ordered VFe₂Sn₀.₅Ge₀.₅ (space group No. 123) by r2SCAN => bulk modulus 164 GPa
V(AsO₄)F (space group No. 13) by r²SCAN+U+rVV10 => largest local moment 0.81 Bohr magnetons, magnetization 0.00 T, FM stabilisation energy against the most favourable competing order -7 meV per magnetic atom